LiRhS4 (P2_1/c), at 600 kelvin by r2SCAN meta-GGA -> median free path (heat carriers) 26 nm, median speed (heat carriers) 3.2 km/s, median lifetime (heat carriers) 7.6 ps
ZnSnF4 (P-1), free carriers (electrons) by HSE06+SOC -> highest power factor over relaxation time (300 K) 7.5 ×10¹⁰ W/(m K² s), highest power factor over relaxation time (600 K) 21 ×10¹⁰ W/(m K² s), highest power factor over relaxation time (900 K) 36 ×10¹⁰ W/(m K² s)
BiOS (I4/mmm) by HSE06 hybrid DFT -> electronic permittivity 8.11, refractive index 2.85, birefringence 0.160, reflectance below the gap 0.231, electronic polarisability 9.38 Å³ per formula unit
MgGa2SnAs4 (I-42m) by r2SCAN and r2SCAN+rVV10 (remark: signs depend on the cell's orientation) -> Pockels coefficient (r63) -2.97 pm/V, Pockels coefficient (r41) -2.73 pm/V